K2 O3 Ti1 (No. 63), hydrogen in an interstitial position; HSE06; E(+/-) - E_VBM: 3.88 eV; E_CBM - E(+/-): 1.31 eV
two-layer pseudowollastonite (CaSiO3) (C2/c), O vacancy, site 8f at 0.23 0.4 0.39; HSE06 (remark: further charges may be stable); E(+/0) - E_VBM: 3.03 eV; E_CBM - E(+/0): 3.51 eV